{"formula": "monoclinic potassium fluoroselenite", "sg": "#11", "case": "+0.8% uniaxial strain along [100]", "xc": "r2SCAN", "mean atomic volume [A^3/atom]": 18.4}
{"formula": "tetragonal Ti₂Rh", "sg": "#139", "case": "-3.6% biaxial strain in the (001) plane, other dimensions held", "xc": "HISS", "mean Fermi velocity ⟨vF⟩ [10⁵ m/s]": 6.198, "energy difference ΔE with respect to the unstrained lattice [meV atom⁻¹]": 62.09, "mean biaxial stress (tension positive) [GPa]": -20.16}
{"formula": "rhombohedral ordered Sr₀.₅Ca₀.₅Br", "sg": "#166", "xc": "PET-MAD-S 1.6 (machine-learned potential)", "softest optical mode frequency at q = 0 (negative if unstable) [cm-1]": 47.14}
{"formula": "monoclinic ordered LuTa₀.₅Nb₀.₅Se₄", "sg": "#3", "xc": "PET-MAD-S 1.6 (machine-learned potential)", "remark": "doubtful: the cell and its end members may not have kept one structure", "mixing energy relative to LuTaSe₄ and LuNbSe₄ in the P2/c structure [meV atom⁻¹]": -0.497}